First-principles data

crystal, method, remark, "association energy (neutral pair from neutral constituents, positive = bound) [eV]"
Re on Mo's site beside a vacancy of S in free-standing monolayer 2H-MoS2, rev-vdW-DF2, not checked against measurements, 0.81